Simulation summary

Si–N bond cleavage in the silicon nitride cluster model Si(NHSiH3)2F-NHSiH3 by F⁻ with NH4⁺ in aqueous solution, 3 extra explicit H2O, [preassociated etchant] = 1 M, associative mechanism / ωB97M-V/SMD//B3LYP-D4 (remark: this method missed its lab check) / Gibbs energy of the product complex relative to the separated reactants (25 °C): -26.1 kJ/mol
water-induced Si–Ge bond scission in aqueous Si(GeH3)2(OH)-GeH3 (a molecular model of SiGe), pure water, 3 explicit water molecules added, via the associative pathway / ωB97M-V/SMD//B3LYP-D4 (remark: this method missed its lab check) / Gibbs energy of the product complex relative to the separated reactants (25 °C): -60.7 kJ/mol
aqueous-phase Si–O bond scission in the SiO2 model cluster Si(OSiH3)2F-OSiH3 by H2O with the assistance of F⁻, plus 3 explicit H2O, etchant conc. 1 M, proceeding associatively / r2SCAN-D4/SMD//B3LYP-D4 (remark: this method missed its lab check) / Gibbs energy of the product complex relative to the separated reactants (25 °C): 20.1 kJ/mol
the aqueous oxidation of the Si-Si bond of SiHF2-SiH3 (a cluster model of silicon) by HO2⁻, 3 further explicit waters, etchant at 1 mol/L, multistep oxidation / DLPNO-CCSD(T)/CBS//B3LYP-D4 plus ωB97M-V/SMD solvation (remark: this method missed its lab check) / Gibbs energy of the product complex relative to the separated reactants (25 °C): -609.8 kJ/mol
aqueous etch step in which HF2⁻ breaks the Si-N bond of Si(NH2)2-NH in silicon nitride modeled as the ring cluster Si(NH2)2NH(SiH2NH)2, plus 3 explicit H2O, etchant conc. 1 M, proceeding associatively / PBE0-D3(BJ)/SMD//B3LYP-D4 (remark: this method missed its lab check) / Gibbs energy of the product complex relative to the separated reactants (25 °C): -50.2 kJ/mol
H3O⁺-mediated Si–N hydrolysis in the SiN_x cluster model SiF3-NH2 in aqueous acid, plus 3 explicit H2O, etchant conc. 1 M, proceeding associatively / ωB97M-V/SMD//B3LYP-D4 (remark: this method missed its lab check; probably too high, as the hydronium must stay beside the bond) / Gibbs energy of the product complex relative to the separated reactants (25 °C): -56.2 kJ/mol
aqueous cleavage of the In-O bond of In(OH)2(H2O)-OZn(OH)(H2O)2 (a cluster model of an oxide of In, Ga, Zn or Sn, such as IGZO or ITO) by HCl, route starting with metal binding of the new group, in 1 M pre-associated etchant with 3 extra explicit solvent waters / r2SCAN-D4/SMD//B3LYP-D4 (remark: this method missed its lab check; includes the metal's uptake of water; the metal may hold too few waters; forms with a further bridge, which can be much lower, were left out) / Gibbs energy of the product complex relative to the separated reactants (25 °C): -56.3 kJ/mol
reaction of Si(NH2)3-NHSi(NH2)3 (SiN cluster model) with liquid water to break the Si-N bond, pure water, 3 explicit water molecules added, via the associative pathway / LC-ωPBE-D3(BJ)/SMD//B3LYP-D4 (remark: this method missed its lab check) / Gibbs energy of the product complex relative to the separated reactants (25 °C): -53.2 kJ/mol